Computed values

crystal	symmetry	system	theory	remark	result
amorphous In-Ga oxide (In:Ga = 1:2)	-	O atom (neighbours Ga at 1.81 Å (which has 4 O), Ga at 1.90 Å (6 O), In at 2.02 Å (5 O); 2.5 Å from the defect) at an O vacancy holding one H (charge +1; as H on metal; the missing O was bonded to 2 In and 2 Ga; nearest metals Ga at 1.8 Å, Ga at 2.2 Å, In at 2.3 Å, In at 2.7 Å and Ga at 3.5 Å)	r2SCAN meta-GGA	not checked against measurements; a learned potential made the glass; includes a lasting rearrangement of the glass; without the cell's charged background, about 0.2 eV higher per unit of positive charge; with the core hole its sign may differ	initial-state chemical shift of the O 1s binding energy from its mean in the defect-free film -0.28 eV; initial-state ΔBE(O 1s) vs. the same atom without the defect 0.50 eV
(111) surface of silicon with every outermost atom terminated by a single hydrogen atom	-	etch step (*Si)GeHF2 + HF(g) + H2O(g) → *SiH + GeHF3(g) + H2O(g) (HF breaking the last Ge-Si back bond, with H2O as the proton's relay), in-plane cell area of 1.15 nm²	transition-state theory on RPBE//r²SCAN+rVV10	r2SCAN+rVV10 missed its lab check on barriers	log₁₀[k(25 °C)/s⁻¹] for reaction from the adsorbed complex -21.5
SiH3SiH* → SiH3* + SiH* on Ni-terminated δ-Ni2Si(100) (b < a < c)	-	-	harmonic transition-state theory on rev-vdW-DF2	this method missed its lab check on barriers	log10 of the forward rate coefficient in s⁻¹ at 200 °C 9.4; log10 of the forward rate coefficient in s⁻¹ at 300 °C 9.9; log10 of the forward rate coefficient in s⁻¹ at 400 °C 10.3; log10 of the reverse rate coefficient in s⁻¹ per surface site at 300 °C, for unit coverages of the reacting species 6.6
wurtzite GaN	P6_3mc	argon interstitial	r2SCAN meta-GGA	the spin is unsure; a lower state may be missing	no. of unpaired electrons for defect charge +2 0.0; no. of unpaired electrons for defect charge +1 1; no. of unpaired electrons for defect charge 0 0.0; μ_Ar in the PAW sphere at defect charge state q = +1 0.11 μB